Computed values

At the GGA-PBE level, Fe2AlB2 MAB phase (+1.6% biaxial strain in the (001) plane, other dimensions held) shows an average nearest-neighbor distance ⟨dNN⟩ of 2.035 Å, a minimum first-shell distance around Al of 2.319 Å and a maximum first-shell Al–neighbour separation r_max of 2.319 Å.

According to GGA-PBEsol, HfNbCrN3 (space group P3m1) (+2% uniaxial strain along [0001], other dimensions held) has an average nearest-neighbor distance ⟨dNN⟩ of 2.150 Å, a minimum first-shell distance around N of 2.067 Å and a maximum first-shell N–neighbour separation r_max of 2.237 Å.

At the GGA-PBE level, trigonal magnesium cadmium zinc oxide MgCd3Zn4O8 (space group No. 156) (+1% uniaxial strain along [0001], other dimensions held) shows an average nearest-neighbor distance ⟨dNN⟩ of 2.037 Å, a minimum first-shell distance around Cd of 2.188 Å and a maximum first-shell Cd–neighbour separation r_max of 2.250 Å.

According to GGA-PBE, rhombohedral ordered Sn0.6Ge0.3Si0.1 (space group No. 160) (+1.6% biaxial strain in the (0001) plane, other dimensions held) has an average nearest-neighbor distance ⟨dNN⟩ of 2.707 Å, a minimum first-shell distance around Sn of 2.637 Å and a maximum first-shell Sn–neighbour separation r_max of 2.892 Å.

According to GGA-PBEsol, B4 magnesium sulfide (+1.6% biaxial strain in the (0001) plane, other dimensions held) has an average nearest-neighbor distance ⟨dNN⟩ of 2.473 Å, a minimum first-shell distance around S of 2.473 Å and a maximum first-shell S–neighbour separation r_max of 2.474 Å.

According to GGA-PBEsol, a freestanding sheet of tin telluride SnTe5 has an average nearest-neighbor distance ⟨dNN⟩ of 2.938 Å, a geometric thickness (center to center of the outermost atoms) of 7.249 Å, a lattice parameter a of 3.836 Å, a cell length b of 12.80 Å and a Sn-site bond length averaged over the 8 nearest neighbours of 3.245 Å.

According to GGA-PBEsol, a freestanding sheet of Sb2Se3 (antimony selenide) has an average nearest-neighbor distance ⟨dNN⟩ of 2.820 Å, a geometric thickness (center to center of the outermost atoms) of 6.844 Å, a lattice parameter a of 3.997 Å and a mean first-shell distance at the Se site of 2.875 Å.

According to r²SCAN, rhombohedral AgCoO2 (silver cobalt oxide) (space group No. 166) (on the lattice of NaCoO2) has an average nearest-neighbor distance ⟨dNN⟩ of 2.012 Å and an Ag-site bond length averaged over the 6 nearest neighbours of 2.355 Å.

According to GGA-PBE, a freestanding sheet of tin platinum telluride SnPt2Te6 has an average nearest-neighbor distance ⟨dNN⟩ of 2.730 Å, a geometric thickness (center to center of the outermost atoms) of 3.310 Å, a lattice parameter a of 4.054 Å, a cell length b of 20.97 Å and a Te-site bond length averaged over the 3 nearest neighbours of 2.787 Å.

According to GGA-PBEsol, Ge3Si3N8 (space group Pm) (-1.5% biaxial strain in the (100) plane, other dimensions held) has an average nearest-neighbor distance ⟨dNN⟩ of 1.747 Å, a minimum first-shell distance around N of 1.715 Å and a maximum first-shell N–neighbour separation r_max of 1.840 Å.

According to GGA-PBE, AlAs (aluminum arsenide) (+4.5% shear strain between [001] and [110]) has an average nearest-neighbor distance ⟨dNN⟩ of 2.460 Å, a minimum first-shell distance around Al of 2.460 Å and a maximum first-shell Al–neighbour separation r_max of 2.506 Å.

At the GGA-PBE level, TaNbN2 (space group P-62m) (+1.5% shear strain between [1-100] and [0001]) shows an average nearest-neighbor distance ⟨dNN⟩ of 2.222 Å, a minimum first-shell distance around N of 2.221 Å and a maximum first-shell N–neighbour separation r_max of 2.253 Å.

At the r²SCAN level, orthorhombic lead bismuth tantalum oxide Pb2BiTaO6 (space group No. 38) (+2.25% shear strain between [001] and [100]) shows an average nearest-neighbor distance ⟨dNN⟩ of 2.067 Å, a minimum first-shell distance around Bi of 2.263 Å and a maximum first-shell Bi–neighbour separation r_max of 2.407 Å.

According to GGA-PBEsol, orthorhombic zirconium vanadium silicide ZrV3Si8 (space group No. 21) (on the lattice of ZrTi3Si8) has an average nearest-neighbor distance ⟨dNN⟩ of 2.554 Å and a mean first-shell distance at the V site of 2.804 Å.

At the GGA-PBEsol level, YAu2 (space group I4/mmm) (on the lattice of ScAu2) shows an average nearest-neighbor distance ⟨dNN⟩ of 2.868 Å and an Y-site bond length averaged over the 10 nearest neighbours of 2.879 Å.

At the GGA-PBEsol level, V6PN2 (space group P-31m) (+6.75% shear strain between [11-20] and [1-100]) shows an average nearest-neighbor distance ⟨dNN⟩ of 1.998 Å, a minimum first-shell distance around N of 1.970 Å and a maximum first-shell N–neighbour separation r_max of 1.983 Å.